Simulation summary

SrWNiP2 (I-4m2) / r2SCAN meta-GGA / reflectance (λ = 450 nm): 37 % / reflectance (λ = 550 nm): 44 % / reflectance (λ = 633 nm): 44 % / reflectance (λ = 650 nm): 44 %
Hf7B4C4 (Immm) / r2SCAN meta-GGA / reflectance (λ = 450 nm): 46 % / reflectance (λ = 550 nm): 47 % / reflectance (λ = 633 nm): 43 % / reflectance (λ = 650 nm): 43 %
BaCa6Mg (R-3m) / r2SCAN meta-GGA / reflectance (λ = 450 nm): 64 % / reflectance (λ = 550 nm): 69 % / reflectance (λ = 633 nm): 73 % / reflectance (λ = 650 nm): 74 %
VFeNiGa (F-43m) / r2SCAN meta-GGA / reflectance (λ = 450 nm): 59 % / reflectance (λ = 550 nm): 56 % / reflectance (λ = 633 nm): 56 % / reflectance (λ = 650 nm): 56 %
Zr4NbRh3 (P4/mmm) / r2SCAN meta-GGA / reflectance (λ = 450 nm): 45 % / reflectance (λ = 550 nm): 56 % / reflectance (λ = 633 nm): 62 % / reflectance (λ = 650 nm): 63 %
SrCaAl2 (Cmcm) / r2SCAN meta-GGA / reflectance (λ = 450 nm): 41 % / reflectance (λ = 550 nm): 61 % / reflectance (λ = 633 nm): 66 % / reflectance (λ = 650 nm): 66 %
Zr3NbN3 (Cmcm) / r2SCAN meta-GGA / reflectance (λ = 450 nm): 49 % / reflectance (λ = 550 nm): 53 % / reflectance (λ = 633 nm): 53 % / reflectance (λ = 650 nm): 54 %
Ca2NbPt3Si4 (P-4m2) / r2SCAN meta-GGA / reflectance (λ = 450 nm): 52 % / reflectance (λ = 550 nm): 61 % / reflectance (λ = 633 nm): 54 % / reflectance (λ = 650 nm): 54 %
LaY5Al6 (Immm) / r2SCAN meta-GGA / reflectance (λ = 450 nm): 62 % / reflectance (λ = 550 nm): 62 % / reflectance (λ = 633 nm): 62 % / reflectance (λ = 650 nm): 63 %
Sc5NiRu4 (P4/mmm) / r2SCAN meta-GGA / reflectance (λ = 450 nm): 39 % / reflectance (λ = 550 nm): 41 % / reflectance (λ = 633 nm): 38 % / reflectance (λ = 650 nm): 38 %
Zr4PdAu (Cmmm) / r2SCAN meta-GGA / reflectance (λ = 450 nm): 58 % / reflectance (λ = 550 nm): 61 % / reflectance (λ = 633 nm): 64 % / reflectance (λ = 650 nm): 64 %
Hf3GeCN (P-3m1) / r2SCAN meta-GGA / reflectance (λ = 450 nm): 53 % / reflectance (λ = 550 nm): 59 % / reflectance (λ = 633 nm): 58 % / reflectance (λ = 650 nm): 58 %